Calculated properties

Calculations on ordered Sc0.25In0.25Al0.5N (P-4m2) (external pressure of 10 GPa) with r2SCAN meta-GGA (remark: without LO-TO splitting) yield a highest Γ-point phonon frequency of 799 cm^-1.
Calculations on W3VC2N2 (R-3m) with r2SCAN meta-GGA yield a cell volume per atom of 9.9 Å³ per atom.
With HSE06 hybrid DFT, we obtain for BaNiO3 (P63mc) a calculated E_g of 3.25 eV.
Calculations on Sc6YGaO12 (R-3) with HSE06+BSE yield a binding energy of the lowest Q = 0 exciton of 0.772 eV, a lowest bright exciton energy of 5.476 eV and a refractive index at 589 nm including excitonic effects of 2.091.
Calculations on Mg2CdZnTe4 (R3m) with r2SCAN meta-GGA (remark: without LO-TO splitting) yield a highest Γ-point phonon frequency of 282 cm^-1.
With AM05, we obtain for MgLi2SnTe4 (I-4) a calculated minimum direct band gap of 1.423 eV.
Calculations on 1T-ZrS2 with HSE06+D3(BJ) yield a calculated minimum direct band gap of 2.396 eV.
With r2SCAN meta-GGA, we obtain for AlNbMo4 (P-3m1) a ρ of 8.782 g/cm³, an avg. NN distance r_NN of 2.706 Å, an a-axis lattice constant of 4.483 Å, a length of lattice vector c of 5.472 Å and a mean bond length between the Al site and its 8 nearest neighbours of 2.769 Å.
With optB88-vdW, we obtain for SrPdSb (P63/mmc) (remark: without LO-TO splitting) a highest Γ-point phonon frequency of 189 cm^-1.
With DFT (PBEsol), we obtain for AgCuTl2Se4 (I-42m) a Debye temperature from elastic wave velocities of 165.9 K.
Calculations on Ga4GeSb2Te (I-42m) with r2SCAN meta-GGA yield a formation enthalpy of -0.23 eV per atom.
Calculations on PdPt7Si4 (I-42m) with DFT (PBEsol) yield a K_0 of 225 GPa.